Q: What does RPBE//rev-vdW-DF2 give for SiH2Cl(ads) on Si-terminated t-WSi2(112) (O precoverage = 12.9 nm⁻²) (slab cell with a surface area of 1.24 nm²) (remark: the same calculation in rev-vdW-DF2 missed its lab check on clean surfaces; the surface itself rearranges; may include a further rebuilding of the surface)?
A: The formation energy referenced to gas-phase SiH4, HCl and H2 is -0.17 eV and the E_ads − E_ads(clean surface), positive if weaker is 1.03 eV.